{"formula": "zirconium disulfide", "sg": "Pa-3, #205", "xc": "DFT-r2SCAN", "calculated minimum direct energy gap [eV]": 0.679}
{"formula": "Mo1 Se4 W1", "case": "freestanding sheet", "xc": "DFT (LDA)", "calculated minimum direct energy gap [eV]": 1.585}